Calculated properties

Formula, Case, Theory, Remark, Result
zircon-type ZrSiO4, "missing Si atom, charge -3, spin 1/2, about Cs symmetry, nucleus: O with 1 Si at 1.62 Å and 2 Zr at 2.27 to 2.28 Å, 2.23 Å from the atom with the most spin", HSE06, this charge is never the stable one, spin-up minus spin-down p occupation in the atom's PAW sphere 0.065 electrons
zinc-blende gallium arsenide, "Ga-site Ni, total spin moment of 2 μB in the -1 charge state and 1 μB in the -2 charge state", HISS, -, mass-weighted displacement ΔQ between charge states -1 and -2 2.08 amu^½ Å; maximum atomic displacement between charge states -1 and -2 0.12 Å
an isolated pair of neutral Te and Hg atoms, "lowest electronic state found, relative to the separate atoms", scalar-relativistic LDA, not checked against measurements, pair interaction energy at an interatomic distance of 0.9 Å 550.8 eV; pair interaction energy at an interatomic distance of 1 Å 348.6 eV; pair interaction energy at an interatomic distance of 1.1 Å 221.3 eV; pair interaction energy at an interatomic distance of 1.2 Å 141.1 eV; pair interaction energy at an interatomic distance of 1.3 Å 90.41 eV; pair interaction energy at an interatomic distance of 1.4 Å 58.06 eV
InGaZnO4 in the amorphous phase, "In atom (bonded to 6 O at 2.10 to 2.39 Å), undefected host, quenched structure no. 2", r2SCAN, "such values missed their lab check, which had only other elements; a learned potential made the glass", ¹¹⁵In quadrupole coupling C_Q (eQV_zz/h) -159 MHz; η (EFG) 0.89